Computed values

formula  space group  system  theory  remark  result
La5As4S  I4/mmm  (110) surface, 12.1 Å film  r2SCAN+D4  -  electronic density of states near the Fermi level (within about 0.2 eV) 0.239 states/eV per atom
NbW3  Fm-3m, cubic  (110) face, 9.0 Å thin film  GGA-PBEsol  -  electronic density of states near the Fermi level (within about 0.2 eV) 0.698 states/eV per atom
Sc8Te  P-62m  (10-10) surface, 7.2 Å film  r2SCAN+SOC  -  electronic density of states near the Fermi level (within about 0.2 eV) 1.412 states/eV per atom
Hf2Mn3Fe  -  slab cut parallel to the (10-10) plane, ~12 Å thick, indexed on the ordered crystal's axes, outermost Mn replaced by Co  r²SCAN  doubtful  electronic density of states near the Fermi level (within about 0.2 eV) 0.826 states/eV per atom; spin polarization near the Fermi level 1.16 %; largest local magnetic moment (spin contribution) 2.904 μ_B
Pt3Au2Cu4  C2/m, monoclinic  -  OFR2  -  electronic density of states near the Fermi level (within about 0.2 eV) 0.406 states/eV per atom
Y4RuCu3  -  slab cut parallel to the (110) plane, ca. 7 Å thick, outermost copper exchanged for zinc  GGA-PBEsol  doubtful  electronic density of states near the Fermi level (within about 0.2 eV) 0.994 states/eV per atom
RuPtNi2Al2  P4mm, tetragonal  (110) face, 7.9 Å thin film  GGA-PBEsol  -  electronic density of states near the Fermi level (within about 0.2 eV) 0.764 states/eV per atom
Bi2AsTe  R-3m  (10-10) surface, 5.2 Å film  r2SCAN+SOC  doubtful  electronic density of states near the Fermi level (within about 0.2 eV) 0.282 states/eV per atom
Au6Cu3Ga2  P-1  (100) surface, 13.7 Å film  HSE  doubtful: the cells may differ in a second way, such as a distortion that only some of them made, so their differences needn't come from the stated change  electronic density of states near the Fermi level (within about 0.2 eV) 0.271 states/eV per atom
YbCdSn  P-62m, hexagonal  -  HSE  -  electronic density of states near the Fermi level (within about 0.2 eV) 0.103 states/eV per atom
MgLaPd  P-62m  (10-10) surface, 19.8 Å film  HSE  -  electronic density of states near the Fermi level (within about 0.2 eV) 0.689 states/eV per atom
V5RuFe4  P4/mmm, tetragonal  -  r²SCAN  doubtful  electronic density of states near the Fermi level (within about 0.2 eV) 0.969 states/eV per atom; spin polarization near the Fermi level 10.45 %; G_H 98.02 GPa; aggregate Young's modulus Y (VRH) 235.5 GPa; second-order elastic constant C11 267.7 GPa; second-order elastic constant C12 67.54 GPa